DFT results

Q: What does HSE give for an O interstitial (O_i) in TaAlO4 (I4_1md, tetragonal) (remark: further charges may be stable)?
A: The (0/−2) level relative to the valence band maximum is 2.29 eV and the (0/−2) level's depth below the conduction band minimum is 1.99 eV.